crystal  case  theory  effective CN of Ca  average bond length of Ca [Å]  effective CN of Zr  average bond length of Zr [Å]  effective CN of Hf  average bond length of Hf [Å]
Ca-doped antipolar orthorhombic Pbca Hf0.25Zr0.75O2 with 3.12% Ca on the cation sites and 1.56% charge-compensating O vacancies on the O sites  stress-free, one quasi-random Zr24Hf7CaO63 cell  r²SCAN+rVV10  6.0  2.304  6.7  2.144  6.9  2.136